Simulation summary

compound	space group	functional	result
AuAsTe	Pca2<sub>1</sub>	r2SCAN+rVV10	hole density-of-states effective mass 0.84 m_0; VB effective density of states at 300 K 1.9e+19 per cm³; energy separation between the two highest valence bands 0.25 eV
Ba2NiZrS5	Cmc21	r2SCAN+rVV10	largest local spin moment inside an integration sphere 1.30 Bohr magnetons; stabilization energy of the best altermagnetic state over the best competing magnetic state -51 meV per magnetic atom
YPd4Zn8	I4/mmm	r2SCAN meta-GGA	unscreened plasma energy of the conduction electrons 5.53 eV; minimum Drude plasma frequency over polarization directions 4.12 eV; lowest-energy plasmon 12.64 eV; −ε<sub>1</sub>/ε<sub>2</sub> at 633 nm 1.1; α<sub>s</sub> (opaque sample) 29 %; VLT (10 nm film) 40 %
Y3Mg3RhAl2	P-62m	r2SCAN meta-GGA	V<sub>zz</sub>(Rh) -1.82 ×10²¹ V/m²; η<sub>Q</sub>(Rh) 0.00; V<sub>zz</sub>(Al) -1.20 ×10²¹ V/m²; η<sub>Q</sub>(Al) 0.00; magnitude of the Al quadrupole coupling constant 4.25 MHz; highest Al NQR frequency 1.28 MHz